Simulation summary

the reaction MoCl5(g) + 5/6 B2H6(g) → Mo(s) + 5/3 BCl3(g) + 5/2 H2(g) | optB88-vdW//rev-vdW-DF2 (remark: this method missed its lab check, putting depositions too far uphill) | electronic energy of reaction: -1.41 eV | reaction free energy at 200 °C with each gas at 1 bar: -2.94 eV | reaction free energy at 300 °C with each gas at 1 bar: -3.20 eV | reaction free energy at 400 °C with each gas at 1 bar: -3.45 eV
reaction TaCp(CO)4(g) + 2 SiCl4(g) + 13/2 H2(g) → TaSi2(s) + 5/2 C2H4(g) + 4 CO(g) + 8 HCl(g) | r²SCAN+rVV10//rev-vdW-DF2 (remark: this method missed its lab check, putting depositions too far uphill) | electronic energy of reaction: 8.84 eV | reaction free energy at 200 °C with each gas at 1 bar: 4.90 eV | reaction free energy at 300 °C with each gas at 1 bar: 4.05 eV | reaction free energy at 400 °C with each gas at 1 bar: 3.22 eV
NiSi₂(s) formation via Ni(CO)₄(g) + 2 SiH₃N(CH₃)₂(g) → NiSi₂(s) + 2 HN(CH₃)₂(g) + 4 CO(g) + 2 H₂(g) | rev-vdW-DF2 (remark: this method missed its lab check, putting depositions too far uphill) | electronic energy of reaction: 1.95 eV | reaction free energy at 200 °C with each gas at 1 bar: -1.15 eV | reaction free energy at 300 °C with each gas at 1 bar: -1.77 eV | reaction free energy at 400 °C with each gas at 1 bar: -2.38 eV
reaction Rh(C2H4)2(acac)(g) + 3/2 N2H4(g) → Rh(s) + 2 C2H4(g) + 3 HCN(g) + 2 CO(g) + 5 H2(g), acac: acetylacetonate | rev-vdW-DF2 (remark: this method missed its lab check, putting depositions too far uphill) | electronic energy of reaction: 6.91 eV | reaction free energy at 200 °C with each gas at 1 bar: -1.10 eV | reaction free energy at 300 °C with each gas at 1 bar: -2.45 eV | reaction free energy at 400 °C with each gas at 1 bar: -3.81 eV
reaction 2 Ru(Me-amd)2(CO)2(g) + 3 SiH4(g) → Ru2Si3(s) + 6 C2H4(g) + 4 HCN(g) + 4 CO(g) + 4 H2(g) + 4 NH3(g), Me-amd: N,N'-dimethylacetamidinate | r²SCAN+rVV10//rev-vdW-DF2 (remark: this method missed its lab check, putting depositions too far uphill) | electronic energy of reaction: 8.80 eV | reaction free energy at 200 °C with each gas at 1 bar: -3.72 eV | reaction free energy at 300 °C with each gas at 1 bar: -6.12 eV | reaction free energy at 400 °C with each gas at 1 bar: -8.51 eV
reaction RuCp2(g) + 10 O2(g) → Ru(s) + 10 CO2(g) + 5 H2(g) | rev-vdW-DF2 (remark: this method missed its lab check, putting depositions too far uphill) | electronic energy of reaction: -40.64 eV | reaction free energy at 200 °C with each gas at 1 bar: -43.27 eV | reaction free energy at 300 °C with each gas at 1 bar: -43.71 eV | reaction free energy at 400 °C with each gas at 1 bar: -44.16 eV
reaction Ir(MeCp)(cod)(g) + 127/8 O2(g) → Ir(s) + 14 CO2(g) + 23/4 H2(g) + 15/4 H2O(g), cod: 1,5-cyclooctadiene | rev-vdW-DF2 (remark: this method missed its lab check, putting depositions too far uphill) | electronic energy of reaction: -64.03 eV | reaction free energy at 200 °C with each gas at 1 bar: -68.53 eV | reaction free energy at 300 °C with each gas at 1 bar: -69.34 eV | reaction free energy at 400 °C with each gas at 1 bar: -70.17 eV
reaction NbCp(CO)4(g) + 2 SiH3N(CH3)2(g) → NbSi2(s) + 2 CH3NCH2(g) + 5/3 CH3CCH(g) + 4 CO(g) + 19/6 H2(g) | optB88-vdW//rev-vdW-DF2 (remark: this method missed its lab check, putting depositions too far uphill) | electronic energy of reaction: 7.34 eV | reaction free energy at 200 °C with each gas at 1 bar: 1.46 eV | reaction free energy at 300 °C with each gas at 1 bar: 0.38 eV | reaction free energy at 400 °C with each gas at 1 bar: -0.71 eV
reaction 2 Ni(CH2CHCH2)2(g) + SiH3CH3(g) → Ni2Si(s) + 7/2 CH3CHCH2(g) + 1/2 CH2CCH2(g) + CH3(g) | optB88-vdW//rev-vdW-DF2 (remark: this method missed its lab check, putting depositions too far uphill) | electronic energy of reaction: -1.82 eV | reaction free energy at 200 °C with each gas at 1 bar: -3.40 eV | reaction free energy at 300 °C with each gas at 1 bar: -3.75 eV | reaction free energy at 400 °C with each gas at 1 bar: -4.09 eV
reaction 2 RuAl(s) + AlH(CH3)2(g) → Ru2Al3(s) + 1/4 C(s) + 7/4 CH4(g) | r²SCAN+rVV10//rev-vdW-DF2 (remark: this method missed its lab check, putting depositions too far uphill) | electronic energy of reaction: -2.65 eV | reaction free energy at 200 °C with each gas at 1 bar: -2.59 eV | reaction free energy at 300 °C with each gas at 1 bar: -2.61 eV | reaction free energy at 400 °C with each gas at 1 bar: -2.62 eV
the reaction TiCpCl3(g) + 21/4 SiH3Cl(g) → TiSi2(s) + CpH(g) + 7/4 SiHCl3(g) + 3/2 SiCl2(g) + 13/2 H2(g) | rev-vdW-DF2 (remark: this method missed its lab check, putting depositions too far uphill) | electronic energy of reaction: 2.21 eV | reaction free energy at 200 °C with each gas at 1 bar: -0.39 eV | reaction free energy at 300 °C with each gas at 1 bar: -0.87 eV | reaction free energy at 400 °C with each gas at 1 bar: -1.36 eV